{"compound": "Ta(BO3)(TeO3)", "space_group": "P3", "method": "DFT-PBE", "theoretical direct gap E_g^dir [eV]": 3.60}
{"compound": "emplectite BiCuS2", "experiment": "band gap = 1.65 eV", "method": "DFT-PBE", "theoretical direct gap E_g^dir [eV]": 0.63}
{"compound": "Tl2HgSb2Te5", "space_group": "P3m1", "method": "hybrid DFT (HSE06)", "theoretical direct gap E_g^dir [eV]": 0.63}
{"compound": "KRuO3", "space_group": "R-3", "method": "hybrid DFT (HSE06)", "theoretical direct gap E_g^dir [eV]": 2.20}